DFT results

rock-salt YBi [Fm-3m] was studied in optB86b-vdW, where its volume equals 31.0 Å³/atom.

orthorhombic CoPt2Cu [Pmmm, No. 47] was studied in MACE-MPA-0 (machine-learned potential), where its lowest optical phonon at the zone centre (negative if imaginary) equals 81.86 cm⁻¹.

Nb3Mo3PtAl [R3] (-2% uniaxial strain along [0001]) was studied in RPBE+SOC, where its density of states within about 0.2 eV of the Fermi level equals 1.133 states/eV per atom.

trigonal Tl4Au6S5 [P31m, No. 157] was studied in PET-OMat-S (machine-learned potential), where its elastic constant C44 equals 0.97 GPa, its Poisson's ratio (Hill average) equals 0.399, its longitudinal speed of sound in a polycrystal equals 1.166 km/s, its transverse speed of sound in a polycrystal equals 0.478 km/s and its elastic Debye temperature equals 52.22 K.